Computed values

We ran optB88-vdW on skutterudite CoP3 and found that its elastic stiffness constant C33 is 311 GPa, its elastic stiffness constant C44 is 111 GPa and its elastic stiffness constant C66 is 111 GPa.
When rock-salt SrO (space group No. 225) is calculated with HSE06, the elastic stiffness constant C33 is 176 GPa, the elastic stiffness constant C44 is 57.5 GPa and the elastic stiffness constant C66 is 57.5 GPa. Experimentally, SrO (Fm-3m) has a C44 of 58 GPa.